Task: estimate the DFT (r2SCAN) result for La5Pd6 (Cmmm).
Answer: unscreened free-electron (Drude) plasma energy 3.34 eV, minimum unscreened ħω_p over polarizations 2.89 eV, lowest plasmon energy 10.47 eV, solar absorptance at zero transmittance 47 %, daylight transmission at 10 nm thickness 29 % and width of the energy range where the principal components of Re ε differ in sign 0.00 eV

Task: estimate the DFT (r2SCAN) result for RhPt4Zn5 (P4/mmm).
Answer: unscreened free-electron (Drude) plasma energy 5.44 eV, minimum unscreened ħω_p over polarizations 4.66 eV, lowest plasmon energy 19.10 eV, −ε1/ε2 at 633 nm 0.38, solar absorptance at zero transmittance 35 % and daylight transmission at 10 nm thickness 29 %